First-principles data

w-AlN, Re-for-Al substitution
functional: DD-RSH-CAM
distance from the Re atom to its nearest neighbour, N (charge +1): 1.91 Å
displacement of the Re atom from the lattice site (charge +1): 0.26 Å
distance from the Re atom to its nearest neighbour, N (charge 0): 1.99 Å
displacement of the Re atom from the lattice site (charge 0): 0.37 Å
distance from the Re atom to its nearest neighbour, N (charge -1): 2.11 Å
displacement of the Re atom from the lattice site (charge -1): 0.11 Å